Calculated properties

Mg$_3$Zn$_3$S$_2$Se$_4$ [Cm, monoclinic], ε_[010] = +1%, uniaxial by HSE06 -> lattice parameter a 14.94 Å, unit-cell edge length b 4.101 Å, lattice constant c 9.601 Å, volumetric mass density 3.798 g/cc, average nearest-neighbour interatomic distance 2.433 Å, shortest bond length from Se to its first coordination sphere 2.454 Å
Hf$_2$TiMnAl$_3$ [P6mm, hexagonal], ε_[11$\bar{2}$0] = -2%, uniaxial by r2SCAN (remark: doubtful) -> lattice parameter a 5.213 Å, lattice constant c 5.143 Å, volumetric mass density 7.513 g/cc, average nearest-neighbour interatomic distance 2.656 Å, shortest bond length from Hf to its first coordination sphere 2.962 Å, longest Hf–neighbour distance in the first coordination sphere 3.309 Å